- Fe4CuAl8 (I4/mmm, tetragonal), non-spin-polarized: r2SCAN energy of formation -0.24 eV per atom
- InNbO3 (P2_1/c, monoclinic): r2SCAN volume 14.5 Å³ per atom
- MgPdV2O6 (C2/m, monoclinic): r²SCAN+U density 4.52 g/cm³, energy above competing phases 53 meV/atom, states at Fermi level 0.13 per eV per atom
- RbCuCoO2 (Pbcn, orthorhombic): r²SCAN+U volume 17.7 Å³ per atom
- ScHf3N5 (Cmcm, orthorhombic): r2SCAN energy of formation -1.92 eV per atom
- Zn2TeS (Cm): r2SCAN shear modulus 30 GPa, Young's modulus 77 GPa
- VCuSi (P6_3/mmc, hexagonal): r2SCAN net moment 0.00 μB per atom
- Cu4CoSc2AlF24 (P2/m, monoclinic): r²SCAN+U (remark: the magnetic order is undecided) net moment 0.12 μB per atom
- Nb2MnB2 (P4/mbm, tetragonal), double counting: fixed, kelvin: 600: PBEsol+DMFT at 600 K with a fixed double counting magnetic ions' share of the states at the poorer edge of the gap by DMFT, taken as 0 if there is no gap or a wide band sets it 0.00 %
- NaZnBi6 (R3m, rhombohedral): r2SCAN energy of formation -0.08 eV per atom
- (210) Fe2TiSb surface (Fm-3m, cubic): r2SCAN surface energy 1.66 J/m²
- (100) LiNi4O8 surface (F-43m, cubic): r2SCAN surface energy 0.87 J/m²
- Pr5As2O10Cl (C2/m, monoclinic): r²SCAN+rVV10 density 5.98 g/cm³, energy above competing phases -20 meV/atom
- RuO2F (C2/c, monoclinic): HSE06 largest atomic moment 1.19 μB, magnetisation 0.00 T
- Nb2Fe (P4/mmm): r2SCAN energy of formation 0.07 eV per atom
- Pb3TiO4 (R3m, rhombohedral): r²SCAN+U+rVV10 energy of formation -1.75 eV per atom
- (10-10) KLaVWO6 surface (R-3, rhombohedral): r2SCAN surface energy 1.30 J/m²
- Ni2GeTe5 (P2_1/m, monoclinic): r²SCAN+rVV10 energy of formation -0.16 eV per atom
- SrCu2F6 (C2/c): r2SCAN (remark: the magnetic order is undecided) net moment 0.03 μB per atom
- LiNbFe2P2 (P2_1/m, monoclinic): r2SCAN shear modulus 74 GPa, Young's modulus 183 GPa
- FeCo2Zn (Fm-3m): r2SCAN computed band gap 0.00 eV
- Hg2Te (P6/mmm, hexagonal): r²SCAN+rVV10 density 10.15 g/cm³, energy above competing phases 252 meV/atom, cohesive energy 1.19 eV/atom, states at Fermi level 0.74 per eV per atom
- NaAgF2 (P6_3/mmc, hexagonal): HSE06 computed least direct gap 3.84 eV, computed band gap with spin-orbit coupling 3.37 eV
- ZrGe7 (Cmcm): r2SCAN volume 21.5 Å³ per atom
- Cu5FeSc4Ga2O13 (P-6m2, hexagonal): r²SCAN+U largest atomic moment 3.69 μB, magnetisation 0.00 T, lead of parallel spins over the best other order -296 meV per magnetic atom
- SrVO3F (Pm): r2SCAN density 3.78 g/cm³, cohesive energy 5.77 eV/atom
- YB (Cmcm, orthorhombic): r2SCAN (remark: the magnetic order is undecided) net moment 0.09 μB per atom
- Rb2AgO(NO3) (Pmm2, orthorhombic): HSE06 computed least direct gap 1.61 eV
- Co7Ni (Fm-3m): r2SCAN volume 10.8 Å³ per atom
- BiBr (P-3m1): optB86b-vdW density 5.26 g/cm³, energy above competing phases 261 meV/atom, states at Fermi level 0.00 per eV per atom
- La5Rh3Se2 (R-3m, rhombohedral): r2SCAN net moment 0.00 μB per atom
- Sr5O3 (R-3m, rhombohedral): r2SCAN computed band gap 0.00 eV